{"formula": "Ba4PtAg2", "sg": "C2/m", "case": "(110) surface, 13.5 Å film", "xc": "hybrid DFT (HSE06)", "remark": "doubtful: it includes the strain energy of another functional's geometry", "surface energy σ [J m-2]": 0.49}
{"formula": "Li2MnTeO6", "sg": "C2", "case": "(100) surface, 7.1 Å film", "xc": "DFT (r2SCAN)", "surface energy σ [J m-2]": 1.34}
{"formula": "Fr2KYBr6", "sg": "Fm-3m", "case": "(110) surface, 16.5 Å film", "xc": "DFT (r2SCAN)", "surface energy σ [J m-2]": 0.15}
{"formula": "Ba3MoO6", "sg": "C2/m", "case": "(010) surface, 6.0 Å film", "xc": "PET-OMat-S (machine-learned potential)", "surface energy σ [J m-2]": 0.50}
{"formula": "Sc3RhCo2", "sg": "P4/mmm", "case": "(110) surface, 8.8 Å film", "xc": "vdW-DF", "remark": "doubtful: it includes the strain energy of another functional's geometry", "surface energy σ [J m-2]": 1.81}
{"formula": "Ni₈N(111) slab", "sg": "#225", "case": "4.1 Å thick", "xc": "DFT (r2SCAN)", "surface energy σ [J m-2]": 2.15}
{"formula": "B2 ScPt(110) slab", "case": "6.9 Å thick", "xc": "hybrid DFT (HSE06)", "remark": "doubtful: it includes the strain energy of another functional's geometry", "surface energy σ [J m-2]": 1.31}
{"formula": "URh2Ge2", "sg": "P4/nmm", "case": "(100) surface, 4.1 Å film", "xc": "PET-OMat-S (machine-learned potential)", "remark": "not the ground state", "surface energy σ [J m-2]": 1.05}
{"formula": "ordered Ga₀.₂Al₀.₈As₀.₈Sb₀.₂(100) slab", "sg": "#119", "case": "6.1 Å thick", "xc": "DFT (PBEsol)", "surface energy σ [J m-2]": 0.78}
{"formula": "YNiGe2", "sg": "Cmcm", "case": "(001) surface, 4.1 Å film", "xc": "MACE-MPA-0 (machine-learned potential)", "surface energy σ [J m-2]": 1.01}
{"formula": "FrLuS2", "sg": "R-3m", "case": "(11-20) surface, 6.0 Å film", "xc": "sX-LDA", "remark": "doubtful: it includes the strain energy of another functional's geometry", "surface energy σ [J m-2]": 0.74}
{"formula": "Ba₂Au₂Sn(100) slab", "sg": "#71", "case": "7.1 Å thick", "xc": "DFT (PBEsol)", "surface energy σ [J m-2]": 0.65}
{"formula": "Sc₆Te₃SeS₂(010) slab", "sg": "#12", "case": "11.6 Å thick", "xc": "r2SCAN+SOC", "remark": "doubtful: it includes the strain energy of another functional's geometry", "surface energy σ [J m-2]": 0.99}
{"formula": "MgLa₂MnO₆(112̄0) slab", "sg": "#148", "case": "8.2 Å thick", "xc": "DFT (r2SCAN)", "surface energy σ [J m-2]": 1.33}
{"formula": "Cs2Hg3Ge2S8", "sg": "P-1", "case": "(110) surface, 8.0 Å film", "xc": "DFT (PBEsol)", "surface energy σ [J m-2]": 0.23}
{"formula": "LaOH(110) slab", "sg": "#216", "case": "7.9 Å thick", "xc": "DFT (PBEsol)", "surface energy σ [J m-2]": 0.79}
{"formula": "Y₄CuIn(001) slab", "sg": "#11", "case": "8.4 Å thick", "xc": "hybrid DFT (HSE06)", "remark": "doubtful: it includes the strain energy of another functional's geometry", "surface energy σ [J m-2]": 1.21}
{"formula": "NaCuF3", "sg": "Pnma", "case": "(001) surface, 5.4 Å film", "xc": "SOGGA", "remark": "doubtful: it includes the strain energy of another functional's geometry", "surface energy σ [J m-2]": 0.29}
{"formula": "bismuth tantalate(010) slab", "sg": "#8", "case": "3.9 Å thick", "xc": "hybrid DFT (HSE06)", "surface energy σ [J m-2]": 0.52}
{"formula": "Hf₂NiC(110) slab", "sg": "#63", "case": "9.8 Å thick", "xc": "MACE-MPA-0 (machine-learned potential)", "surface energy σ [J m-2]": 2.26}
{"formula": "NpRh₂Ge₂(100) slab", "sg": "#139", "case": "4.0 Å thick", "xc": "DFT (LDA)", "remark": "doubtful: it includes the strain energy of another functional's geometry", "surface energy σ [J m-2]": 1.73}
{"formula": "WNi₈(001) slab", "sg": "#139", "case": "7.1 Å thick", "xc": "PET-OMat-S (machine-learned potential)", "surface energy σ [J m-2]": 2.60}
{"formula": "Sc4HfNi5", "sg": "P4/mmm", "case": "(110) surface, 8.8 Å film", "xc": "DFT (r2SCAN)", "surface energy σ [J m-2]": 1.46}
{"formula": "SrIrZn2", "sg": "R-3m", "case": "(11-20) surface, 4.3 Å film", "xc": "PET-OMAD-S (machine-learned potential)", "surface energy σ [J m-2]": 1.00}